Calculated properties

| formula | symmetry | system | theory | remark | result | measured |
|---|---|---|---|---|---|---|
| LiGeBr3 | Pnma, #62 | - | r²SCAN+rVV10 | - | formation energy per atom -1.0 eV atom⁻¹ | - |
| In2PdY | Cmcm, #63 | - | DFT (PBEsol) | - | volume 21 Å³/atom | - |
| K2BrCl | R-3m, #166 | - | r²SCAN+rVV10 | - | formation energy per atom -2.1 eV atom⁻¹ | - |
| Li2WO4 | I-4 | - | r2SCAN meta-GGA | without LO-TO splitting | ω_max(Γ) 941 cm^-1 | - |
| Cu3Na3O2Te | R-3m, #166 | - | r2SCAN meta-GGA | - | ion-clamped dielectric constant 7.57; wavenumber of the softest optical phonon -53 cm^-1; top of the phonon spectrum at Γ with the LO–TO correction applied 495 cm^-1 | - |
| Cu2SiSe3 | Cmc21, #36 | nonmagnetic calculation | r2SCAN meta-GGA | - | ρ 5.24 g/cc; atomization energy per atom 3.69 eV atom⁻¹ | Cu2SiSe3 (β, monoclinic, Cc): density 5.237 g/cm³ (X-ray density) |
| Bi2C3N6 | R-3c, #167 | - | HSE06 hybrid DFT | - | calculated band-gap energy 2.9 eV | - |
| Zr3La2O9 | P-1, #2 | - | r2SCAN meta-GGA | - | ρ 6.14 g/cc; atomization energy per atom 7.37 eV atom⁻¹ | - |
| K7TaAs4 | Pmn21 | - | r²SCAN+rVV10 | - | ρ 3.30 g/cc; decomposition energy ΔE_d (compound minus competing phases) -37 meV per atom; atomization energy per atom 2.88 eV atom⁻¹ | - |
| AgPdH2 | R-3m, #166 | - | DFT (PBEsol) | - | ω_ln 20.6 meV; intrinsic London penetration depth 39 nm; ξ_clean 1877 nm; product λ⟨ω²⟩ of EPC constant and mean square phonon frequency 2169 meV² | - |
| Cs2SiAs2 | Ibam | - | HSE06 hybrid DFT | - | calculated smallest direct gap 2.23 eV | - |
| LuNa3F6 | Cm, #8 | - | r²SCAN+rVV10 | - | formation energy per atom -3.5 eV atom⁻¹ | - |